Simulation summary

a lone Co adatom on two epitaxial Ni monolayers strained to the in-plane lattice of the underlying Cu(100) was studied in transition-state theory on RPBE with PBEsol's prefactor (remark: not checked against measurements; the added element's arrangement is assumed), where its rate per path of hopping in the easiest direction (25 °C) equals 1.1 s⁻¹, its rate per path of hopping in the easiest direction (100 °C) equals 350 s⁻¹, its rate per path of hopping in the easiest direction (250 °C) equals 260000 s⁻¹ and its rate per path of hopping in the easiest direction (400 °C) equals 1e+07 s⁻¹.
Within transition-state theory on RPBE with r²SCAN+rVV10's prefactor, one W atom adsorbed on the Ag(111) slab with an applied equibiaxial tensile strain of 1.5% (remark: not checked against measurements; only a scale, as the barrier is under 3 kT) is found to have a rate per path of hopping in the easiest direction (25 °C) of 4.4e+11 s⁻¹, a rate per path of hopping in the easiest direction (100 °C) of 5.3e+11 s⁻¹, a rate per path of hopping in the easiest direction (250 °C) of 6.5e+11 s⁻¹ and a rate per path of hopping in the easiest direction (400 °C) of 7.2e+11 s⁻¹.
an isolated Zn adatom on Al(110) was studied in transition-state theory on RPBE with r²SCAN+rVV10's prefactor (remark: the same calculation in r2SCAN+rVV10 missed its lab check on barriers), where its rate per path of hopping in the easiest direction (25 °C) equals 6.6e+07 s⁻¹, its rate per path of hopping in the easiest direction (100 °C) equals 5.8e+08 s⁻¹, its rate per path of hopping in the easiest direction (250 °C) equals 7e+09 s⁻¹ and its rate per path of hopping in the easiest direction (400 °C) equals 2.8e+10 s⁻¹.
Within transition-state theory on r²SCAN+rVV10 with PBEsol's prefactor, a single Sb adatom on Zr(0001) (remark: this method missed its lab check on barriers; the slab's magnetism may be an artefact; only a scale, as the barrier is under 3 kT) is found to have a rate per path of hopping in the easiest direction (100 °C) of 1.7e+11 s⁻¹, a rate per path of hopping in the easiest direction (250 °C) of 3.7e+11 s⁻¹ and a rate per path of hopping in the easiest direction (400 °C) of 5.7e+11 s⁻¹.
one Ga adatom on a θ-TaN(0001) slab whose next N layer is wholly NH was studied in transition-state theory on r²SCAN+rVV10 with rev-vdW-DF2's prefactor (remark: this method missed its lab check on barriers; the slab's magnetism may be an artefact; an idealized termination), where its rate per path of hopping in the easiest direction (25 °C) equals 1.1e+09 s⁻¹, its rate per path of hopping in the easiest direction (100 °C) equals 5.1e+09 s⁻¹, its rate per path of hopping in the easiest direction (250 °C) equals 3.1e+10 s⁻¹ and its rate per path of hopping in the easiest direction (400 °C) equals 8.3e+10 s⁻¹.
an isolated Os adatom on Mo(110) was studied in transition-state theory on PBEsol with r²SCAN+rVV10's prefactor (remark: the same calculation in r2SCAN+rVV10 missed its lab check on barriers), where its rate per path of hopping in the easiest direction (25 °C) equals 0.0026 s⁻¹, its rate per path of hopping in the easiest direction (100 °C) equals 2.3 s⁻¹, its rate per path of hopping in the easiest direction (250 °C) equals 5500 s⁻¹ and its rate per path of hopping in the easiest direction (400 °C) equals 400000 s⁻¹.
an isolated Ga adatom on Pt(100) was studied in transition-state theory on RPBE with r²SCAN+rVV10's prefactor (remark: the same calculation in r2SCAN+rVV10 missed its lab check on barriers), where its rate per path of hopping in the easiest direction (25 °C) equals 0.13 s⁻¹, its rate per path of hopping in the easiest direction (100 °C) equals 75 s⁻¹, its rate per path of hopping in the easiest direction (250 °C) equals 100000 s⁻¹ and its rate per path of hopping in the easiest direction (400 °C) equals 5.5e+06 s⁻¹.
a single Ge adatom on bare InAs(110) was studied in transition-state theory on PBEsol with r²SCAN+rVV10's prefactor (remark: the same calculation in r2SCAN+rVV10 missed its lab check on barriers), where its rate per path of hopping in the easiest direction (25 °C) equals 21 s⁻¹, its rate per path of hopping in the easiest direction (100 °C) equals 4200 s⁻¹, its rate per path of hopping in the easiest direction (250 °C) equals 1.8e+06 s⁻¹ and its rate per path of hopping in the easiest direction (400 °C) equals 5e+07 s⁻¹.